First-principles data

Compound; Symmetry; System; Functional; Remark; Result
rhombohedral Zn₂AsBr; No. 160; -; PET-OMat-S (machine-learned potential); doubtful: it relaxed to a cell whose proportions differ from the given one's by over 8%; E_form -0.42 eV per atom
rhombohedral GeSiN₂; No. 160; (0001) plane strained biaxially by +1%; PBE+D3(BJ); -; "ΔE vs. the undeformed cell 3.424 meV/atom; average in-plane stress (σ_xx + σ_yy)/2 (tensile > 0) 4.083 GPa"